Simulation summary

* La9Co2Pb3 (space group P-3m1): r2SCAN mean energy of a set of vacancies 0.97 eV
* GaMgCuTe3 (space group Cm): a fit to the RPA's screening (on r2SCAN's bands) inverse range of the screening 1.14 Å⁻¹
* LiNi4O5 (space group C2/m): r2SCAN bulk modulus 188 GPa
* CrBrCl2 (space group C2/m): r2SCAN+rVV10 volume 24 Å³/atom
* wurtzite AlAs(11-20) slab (space group P6_3mc): r2SCAN+rVV10 surface energy 0.9 J/m2
* WFeP (space group Pnma): PBEsol density 12.69 g/cm³, energy above competing phases -66 meV/atom, states at Fermi level 0.73 per eV per atom
* Sc2MgSe4 spinel, elements: metals: r2SCAN energy of the cheapest swap of two unlike atoms 1.02 eV
* WNb3Se8 (space group P6_3/mmc): r2SCAN+rVV10 barrier to sliding 2.15 meV/Å², barrier to sliding, at the harder gap if there are two 2.15 meV/Å²
* Nb8FeCa7F48 (space group P-1): r2SCAN (remark: the magnetic order is undecided) largest atomic moment 3.46 μB, magnetisation 0.04 T, lead of parallel spins over the best other order -11 meV per magnetic atom
* HfGe (space group Immm): r2SCAN volume 21 Å³/atom
* CdZn3S4 (space group P-43m), neutral S vacancy: r2SCAN change of the net moment by a vacancy 0.00 μB
* γ-Sn2Bi2O7: r2SCAN with spin-orbit coupling spin splitting at the valence edge in r2SCAN 0.000 meV, linear coefficient of the valence edge's spin splitting in r2SCAN 0.00 eV Å, share of Rashba's pattern in the valence edge's spins in r2SCAN 0.00 %, spin splitting at the conduction edge in r2SCAN 0.000 meV, linear coefficient of the conduction edge's spin splitting in r2SCAN 0.00 eV Å
* Pd5Ca6(001) slab (space group I4/mmm), slab: large: the study of adsorption in HSE06+D4 (starting from r2SCAN's structures) adsorption energy of O by HSE06+D4 -2.22 eV
* CuZrGe2(112) slab (space group P4/nmm): the study of adsorption in HSE06 (starting from r2SCAN's structures) adsorption energy of H by HSE06 -0.69 eV, adsorption energy of OH by HSE06 -1.275 eV, adsorption energy of H less that of OH by HSE06 0.59 eV
* cinnabar-type HgSe, Na dopant on a Hg site: the study of a defect (r2SCAN+rVV10, along one configuration coordinate) width of the defect's emission band at half its height, at 300 K 0.30 eV, defect's Huang-Rhys factor 23.7
* Nb5SiB2 (space group I4/mcm), (103) surface: r2SCAN surface energy 2.9 J/m2
* AuSrO2 (space group C2/m): HSE06 with spin-orbit coupling where it matters, at 300 K density-of-states mass of the electrons in HSE06 1.13 mₑ
* Sn4Au2Pt (space group R-3m): r2SCAN+rVV10 computed band gap 0.0 eV
* La7CrNb24O72 (space group P1): r2SCAN formation energy -3.1 eV/atom
* Ag5PtMg6(100) slab (space group Cmmm): r2SCAN surface energy 1.0 J/m2
* moganite (SiO2): r2SCAN electronic permittivity by r2SCAN 2.38 [measured: SiO2 (amorphous): electronic permittivity 2.15 (high-frequency dielectric constant)]
* Be16TeSe7S8 (space group I-42m): r2SCANh volume 16 Å³/atom
* Sc5YN6 (space group C2/m), O dopant on a N site: a hydrogen-like model (on r2SCAN's band mass) (remark: a hydrogen-like estimate) defect's deepest level by HSE06, from the nearer band edge 0.00 eV, O's donor level below the conduction-band bottom, by HSE06 0.00 eV
* Ga3IrMg2(100) slab (space group Cmcm): r2SCAN work function 4.3 eV
* V2O5H3 (space group Cm): r2SCAN+D4 magnetic moment 0.0 μB/atom
* NiCo3(30-31) slab (space group P6_3/mmc): r2SCAN work function 4.8 eV
* β-NaFeO2-type InLiS2: HSE06 computed band gap 3.4 eV [measured: band gap 3.57 eV (orthorhombic)]
* Ru2TaZr (space group P4/mmm): r2SCAN (remark: the magnetic order is undecided) magnetic moment 0.1 μB/atom
* Gd3B2O6F3 (space group C2/c): r2SCAN formation energy -3.6 eV/atom
* Hg2CdS3 (space group Cmc21), (010) surface: r2SCAN+rVV10 (remark: perhaps lowered by a distortion) surface energy 0.4 J/m2
* Er2SbSe(010) slab (space group Pmmn): r2SCAN work function 3.2 eV
* ZnAg2SiTe4 (space group I-4): TASK computed excess of the least direct gap over the band gap in TASK 0.00 eV